## CsNbO3 [R3m]
DFT (PBEsol) results
calculated band gap Eg: 3.0 eV